Calculated properties

compound  symmetry  case  method  result
MoWS2Se2  Pm, no. 6  ε_biax = -1.5% in the (001) plane  revPBE  hole mass (harmonic mean over directions) 0.814 m_e
monoclinic cobalt monogermanide  -  ε_biax = -1.6% in the (001) plane  GGA-PBE  density of states within about 0.2 eV of the Fermi level 0.533 states/eV per atom
InGa2AlO6  R3  +1% biaxial strain in the (0001) plane  PBE+D3(BJ)  calculated band gap 2.29 eV
Li4TeO5  P-1  -3% biaxial strain in the (010) plane  GGA-PBEsol  hole mass (harmonic mean over directions) 1.886 m_e; energy relative to the unstrained cell 10.90 meV/atom; mean in-plane stress, positive in tension -6.157 GPa